Calculated properties

formula & symmetry & system & method & phonon-limited resistivity at 300 K in r2SCAN, with any correction for spin-orbit coupling [μΩ cm] & phonon-limited resistivity at 300 K along the best direction in r2SCAN, with any correction for spin-orbit coupling [μΩ cm] & ratio of the highest to the lowest resistivity by direction in r2SCAN, with any correction for spin-orbit coupling & mean free path of electrons at 300 K in r2SCAN, with any correction for spin-orbit coupling [nm] & Drude lifetime of the electrons at 300 K in r2SCAN, with any correction for spin-orbit coupling [fs] & resistivity at 300 K of a square wire 8 nm wide in r2SCAN, with any correction for spin-orbit coupling [μΩ cm] \\
\hline
HfNb₂C₂ & R3̄m & spin-orbit: if heavy & the Boltzmann equation for a metal (on r2SCAN's electron-phonon coupling, with PBEsol's spin-orbit correction) & 17.83 & 16.87 & 1.19 & 13.3 & 21.1 & 41.1 \\